First-principles data

According to r2SCAN, the (113) surface of WMo [Cmmm] has a surface energy γ of 3.42 J m-2.
At the r2SCAN+rVV10 level, SiSe₂O₆(110) surface [Pa3̄] shows a surface energy γ of 1.01 J m-2.
According to r2SCAN, AuNaS(110) surface [C2/m] has a surface energy γ of 0.17 J m-2.
According to r2SCAN, SnZrO₄(010) surface [Cmmm] has a surface energy γ of 1.15 J m-2.
According to r2SCAN, TiB₂O₅(100) surface [Amm2] has a surface energy γ of 0.24 J m-2.
According to r2SCAN, Mo₂W₂Ta₅B₂(110) surface [Cmmm] has a surface energy γ of 3.66 J m-2.
According to r2SCAN, ScSbO₄(011) surface [P2₁/c] has a surface energy γ of 1.19 J m-2.
According to r2SCAN, SiS₂(100) surface [I4̄2d] has a surface energy γ of 0.31 J m-2.
At the r2SCAN level, Cu₃Ni₅Mn₂Gd₂(112̄6) surface [R3m] shows a surface energy γ of 1.67 J m-2.
At the r2SCAN+rVV10 level, the (711) surface of Ag2Bi4O6(CO3) [Fmm2] shows a surface energy γ of 0.78 J m-2.
At the r2SCAN+rVV10 level, the (010) surface of (S4)(S6)(As4O6)2 [Cm] shows a surface energy γ of 0.13 J m-2.
According to r2SCAN, the (311) surface of SrLaGa3O7 [Cmm2] has a surface energy γ of 1.13 J m-2.
At the r2SCAN level, Mn₄GeSi₃(101) surface [Pm] shows a surface energy γ of 1.47 J m-2.
At the r2SCAN level, SnAl₂Te(001) surface [I4̄2d] shows a surface energy γ of 0.68 J m-2.
According to r2SCAN, V₂TiO₇(100) surface [Pa3̄] has a surface energy γ of 0.39 J m-2.
According to PBEsol, TiHfZn₂N₄(101) surface [Pc] has a surface energy γ of 1.40 J m-2.
At the r2SCAN level, Ru₃CoSb₉Te₃(123̄2) surface [R3] (no spin) (remark: may be polar) shows a surface energy γ of 0.91 J m-2.
According to LDA, the (211) surface of FeSe2 [Pa-3] (no spin) has a surface energy γ of 1.31 J m-2.
At the r2SCAN level, the (01-13) surface of Pt5Al2O4 [P3m1] shows a surface energy γ of 1.60 J m-2.
At the r2SCAN level, Sn₂Ti₂Cd₃CaO₁₂(010) surface [P1] shows a surface energy γ of 1.30 J m-2.
At the r2SCAN level, the (10-11) surface of HoGa2 [P6/mmm] shows a surface energy γ of 1.14 J m-2.
At the r2SCAN+rVV10 level, Bi₃In₄(010) surface [Cmcm] shows a surface energy γ of 0.75 J m-2.
According to r2SCAN, Ru₃ReSi₄(100) surface [Im3̄m] has a surface energy γ of 2.12 J m-2.
At the r2SCAN level, C15 Laves phase Pd₂Ba(331) surface [Fd3̄m] shows a surface energy γ of 0.91 J m-2.